When LaLuIn2O6 (R32) (at the lattice parameters of LaBiIn2O6) is calculated with DFT (PBEsol) (remark: without LO-TO splitting), the highest Γ-point phonon frequency is 594 1/cm. When CrFeO3 (R32) is calculated with PET-OMat-S (machine-learned potential) (remark: without LO-TO splitting), the highest Γ-point phonon frequency is 638 1/cm.